Computed values

## amorphous InGaZnO₄ cooled from the melt at 270 K/ps, O atom (bonded to 1 In, 1 Ga and 1 Zn; 2.11 Å from the defect) at interstitial H (charge +1; as a hydroxyl; nearest metals Ga at 2.4 Å, Zn at 2.4 Å, Zn at 2.6 Å, Zn at 2.9 Å and Zn at 3.2 Å)
r2SCAN results
remark: not checked against measurements; a learned potential made the glass; without the cell's charged background, about 0.2 eV higher per unit of positive charge; with the core hole its sign may differ
initial-state O 1s core-level binding energy shift relative to the O average in the defect-free film: -0.24 eV
initial-state oxygen 1s core-electron binding energy minus that of the same atom without the defect: 0.16 eV